r2SCAN run on Pd2AuCu3Sn6 (R3) (remark: doubtful) finished: ΔH_mix relative to AuCuSn2 (R3) and PdCuSn2 (R3) = -12.06 meV/atom